Computed values

| Compound | System | Theory | Remark | Result |
|---|---|---|---|---|
| InGaZnO4 with an amorphous structure | O atom (bonded to 2 In and 2 Ga; 2.58 Å from the defect) at an O vacancy holding one H (charge +1; as H on metal; the missing O was bonded to 1 In, 1 Ga and 1 Zn; nearest metals Ga at 2.0 Å, In at 2.3 Å, Zn at 2.5 Å, Ga at 2.8 Å and Ga at 3.2 Å) | r2SCAN meta-GGA | such values missed their lab check; a learned potential made the glass | oxygen-17 quadrupolar coupling C_Q 2.97 MHz; electric field gradient asymmetry parameter 0.23 |
| amorphous In-Ga-Zn oxide (In:Ga:Zn = 1:4:1) | O atom (bonded to 3 Ga; 2.96 Å from the defect) at an O vacancy (charge 0; the missing O was bonded to 1 In and 2 Ga; nearest metals Ga at 1.3 Å, Ga at 1.6 Å, In at 2.2 Å, In at 3.4 Å and Ga at 3.4 Å) | r2SCAN meta-GGA | such values missed their lab check; a learned potential made the glass | oxygen-17 quadrupolar coupling C_Q 5.97 MHz; electric field gradient asymmetry parameter 0.28 |
| amorphous ternary oxide containing indium and zinc in a mole ratio of 1 to 3 | O atom (bonded to 1 In and 3 Zn; 3.56 Å from the defect) at an O vacancy (charge 0; the missing O was bonded to 1 In and 3 Zn; nearest metals Zn at 1.7 Å, Zn at 1.8 Å, In at 2.0 Å, Zn at 2.4 Å and In at 3.3 Å) | r2SCAN meta-GGA | such values missed their lab check; a learned potential made the glass; the sign means little, as η is near 1 | oxygen-17 quadrupolar coupling C_Q 2.97 MHz; electric field gradient asymmetry parameter 0.96 |
| amorphous oxide with a metal composition of In:Ga:Zn = 5:1:3 | O atom (bonded to 3 In and 1 Zn; 3.85 Å from the defect) at interstitial H (charge +1; as a hydroxyl; nearest metals In at 2.3 Å, In at 2.5 Å, In at 2.6 Å, Ga at 2.6 Å and In at 3.2 Å) | r2SCAN meta-GGA | such values missed their lab check; a learned potential made the glass; the sign means little, as η is near 1 | oxygen-17 quadrupolar coupling C_Q -1.30 MHz; electric field gradient asymmetry parameter 0.94 |
| amorphous ternary oxide containing indium and gallium in a mole ratio of 1 to 1 | O atom (bonded to 2 In and 2 Ga; 3.50 Å from the defect) at interstitial H (charge -1; as a hydroxyl; nearest metals Ga at 2.5 Å, Ga at 2.5 Å, Ga at 2.5 Å, In at 2.5 Å and Ga at 3.1 Å) | HSE06 on r2SCAN geometries | such values missed their lab check; a learned potential made the glass; metals trap two of the electrons, and in HSE06 such forms are almost never as stable as charge +1; includes a lasting rearrangement of the glass | oxygen-17 quadrupolar coupling C_Q 2.93 MHz |
| amorphous ternary oxide containing indium and gallium in a mole ratio of 1 to 2 | O atom (bonded to 3 Ga; 3.16 Å from the defect) at an O vacancy (charge 0; the missing O was bonded to 1 In and 2 Ga; nearest metals Ga at 1.6 Å, Ga at 1.8 Å, In at 2.2 Å, Ga at 3.2 Å and Ga at 3.5 Å) | HSE06 on r2SCAN geometries | such values missed their lab check; a learned potential made the glass | oxygen-17 quadrupolar coupling C_Q 4.71 MHz |
| amorphous oxide with a metal composition of In:Ga:Zn = 2:1:1 | O atom (bonded to 2 In and 1 Ga; 2.74 Å from the defect) at an O vacancy (charge 0; the missing O was bonded to 2 Ga and 1 Zn; nearest metals Zn at 1.5 Å, Ga at 1.6 Å, Ga at 2.3 Å, Ga at 2.5 Å and Ga at 3.4 Å) | LAK on r2SCAN geometries | such values missed their lab check; a learned potential made the glass | oxygen-17 quadrupolar coupling C_Q 3.23 MHz |
| amorphous oxide with a metal composition of In:Ga:Zn = 3:1:1 | O atom (bonded to 1 In and 2 Zn; 2.73 Å from the defect) at interstitial H (charge -1; as H on metal; nearest metals In at 1.9 Å, In at 2.0 Å, In at 2.7 Å, Zn at 2.9 Å and In at 3.2 Å) | HSE06 on r2SCAN geometries | such values missed their lab check; a learned potential made the glass; usually not the lowest form at this charge; includes a lasting rearrangement of the glass | oxygen-17 quadrupolar coupling C_Q 5.83 MHz |